Calculated properties

With DFT-HSE06, we obtain for Li on Ga's site next to S on N's site in wurtzite GaN (P63mc) (charge +1, spin 1, about Cs symmetry, nucleus: N with 4 Ga at 1.94 to 1.96 Å, 3.0 Å from the atom with the most spin, mean of 2 alike) a ¹⁴N principal hyperfine coupling constant (smallest in magnitude) of 0.37 MHz, an intermediate-magnitude principal value of the ¹⁴N hyperfine tensor of 0.39 MHz, a principal ¹⁴N hyperfine coupling constant of largest magnitude of 4.07 MHz and a part of the ¹⁴N hyperfine constant a_iso due to core-electron spin polarization of -1.18 MHz.
With DFT-HSE06, we obtain for Sc on Al's site next to Y on Al's site in wurtzite AlN (P63mc) (charge -1, spin 1/2, about C1 symmetry, nucleus: N with 4 Al at 1.87 to 1.93 Å, 3.62 Å from the atom with the most spin) a ¹⁴N principal hyperfine coupling constant (smallest in magnitude) of 14.1 MHz, an intermediate-magnitude principal value of the ¹⁴N hyperfine tensor of 14.2 MHz, a principal ¹⁴N hyperfine coupling constant of largest magnitude of 16.7 MHz and a part of the ¹⁴N hyperfine constant a_iso due to core-electron spin polarization of -0.46 MHz.